MnSiON [Pca21], (001) surface, ending in half a plane of O over MnN and, on the other side, ending in half a plane of O over Si by DFT-r2SCAN -> half the trace of the mean surface stress tensor (tensile positive) 2.4 N/m
AlTa3N4 [Pm-3m], (111) surface, ending in half a plane of N over AlTa3 by DFT-r2SCAN -> half the trace of the mean surface stress tensor (tensile positive) 2.8 N/m
Sr2NiO4 [Fd-3m], (311) surface, ending in 3 O over Ni and, on the other side, ending in O over Sr by DFT-r2SCAN -> half the trace of the mean surface stress tensor (tensile positive) -0.6 N/m
Rb3Sb2Br9(10-10) [P-3m1], top layer RbBr, then 2 Br and, on the other side, top layer 2 Br, then RbSbBr, 2 Br and RbSbBr by r2SCAN+rVV10 -> half the trace of the mean surface stress tensor (tensile positive) 0.1 N/m
tetragonal SBT(101), top layer half a layer of O, then Sr and, on the other side, top layer half a layer of O, then Bi by DFT-r2SCAN -> half the trace of the mean surface stress tensor (tensile positive) -0.1 N/m
Cu3AsO4(331) [P-43m], top layer 2 O, then CuAs (out of Cu3As) and O and, on the other side, top layer 2 Cu (out of Cu3As), then O and O by DFT-r2SCAN -> half the trace of the mean surface stress tensor (tensile positive) 1.7 N/m
Fe3N2(012) [Pbcm], top layer N (out of Fe2N2), then N (out of FeN), Fe, Fe, Fe (out of FeN) and Fe2N2 and, on the other side, top layer N (out of FeN), then Fe (out of FeN), Fe2N (out of Fe2N2) and FeN by DFT-r2SCAN -> half the trace of the mean surface stress tensor (tensile positive) 1.9 N/m
Ag3MnSc3S8(01-12) [R-3m], top layer S, then S and Ag2Sc2 and, on the other side, top layer AgMnScS4, then S by DFT-r2SCAN -> half the trace of the mean surface stress tensor (tensile positive) 1.3 N/m